According to PET-MAD-S 1.6 (machine-learned potential), NTi6 (P-31m, no. 162) has a compression modulus of 124 GPa.